First-principles data

bare monoclinic ZrO2(-111), surface Zr atom (bonded to 6 O, and to O of the adsorbate; 1.1 Å below the adsorbate-free surface's top heavy atom) beside intact adsorbed SiMe3(OMe), coverage 0.75 per nm²
functional: PBEsol ΔSCF on r²SCAN+rVV10 geometries
remark: its lab check passed, but had no case like this; its calibration, in a metal, may not carry over; at best metastable, as a reacted form is lower; less sure for a transition metal in a compound
binding energy E_b of the zirconium 3d5/2 level with respect to the vacuum level of the surface without adsorbates (calibrated to one measured line): 186.68 eV